{"formula": "beta-gallium oxide(100) slab", "sg": "C2/m, No. 12", "case": "17.9-Å-thick slab", "xc": "PBE+D3(BJ)", "ionization potential [eV]": 7.15}
{"formula": "FeB-type YNi(001) slab", "case": "5.4-Å-thick slab", "xc": "DFT-PBEsol", "work function [eV]": 3.01}